Compound  Symmetry  Case  Method  Result
orthorhombic Ba3In2P4  #58  -  r2SCAN+rVV10  F_vib including zero-point energy at 50 K 28 meV/atom; F_vib including zero-point energy at 100 K 23 meV/atom; F_vib including zero-point energy at 200 K 1 meV/atom; F_vib including zero-point energy at 298 K -33 meV/atom; F_vib including zero-point energy at 600 K -178 meV/atom; F_vib including zero-point energy at 1000 K -430 meV/atom
rhombohedral LuBiO2  #166  p-type conduction  HSE06 with spin–orbit coupling  maximum S²σ/τ at 300 K 0.26 ×10¹⁰ W/(m K² s)
CaLu2O4  Pnma  -  DFT-r2SCAN  formation energy -3.65 eV atom⁻¹
orthorhombic LaFeO3  -  at 300 K  r2SCAN+U  frequency at which the normalised accumulated lattice thermal conductivity for 100 nm crystallites reaches 50% 70 cm-1; frequency at which the normalised accumulated lattice thermal conductivity for 100 nm crystallites reaches 90% 327 cm-1
monoclinic Sc2Te3  #12  at 600 K  r2SCAN+rVV10  Λ_median of heat-carrying phonons 26 nm; median speed of heat-carrying phonons 1.9 km s⁻¹; median relaxation time of heat-carrying phonons 12 ps
MoO(PO4)  Pnma  -  r2SCAN+U and HSE06  wavenumber of the most intense infrared band 986 cm-1; IR intensity of the most intense mode 2489 km/mol; infrared intensity sum 8793 km/mol; maximum polar-mode LO frequency ω_LO 1189 cm-1
orthorhombic AgNiF3  #62  at 300 K  r2SCAN+U  κ_L,a 1.7 W/(m·K); κ_L along b 1.6 W/(m·K); κ_lat (c axis) 1.6 W/(m·K)
tetragonal AgZn2AlTe4  #121  -  DFT-r2SCAN  VBM shift per unit temperature at 300 K excluding lattice expansion 0.08 meV/K; ZPR_v at fixed lattice constants 18 meV; electron–phonon renormalisation of the valence band maximum at 300 K with fixed lattice parameters 34 meV